Simulation summary

displacement of H2O from neutral [ZnCl2(H2O)2] by Cl⁻ in water to give the [ZnCl3(H2O)]⁻ anion
functional: LC-ωPBE-D3(BJ)/SMD//B3LYP-D4 with no outer waters
remark: the same calculation in ωB97M-V/SMD missed its lab check; the method's mean absolute error on like measurements is 8.8 log units
log K for binding at 25 °C: 8.9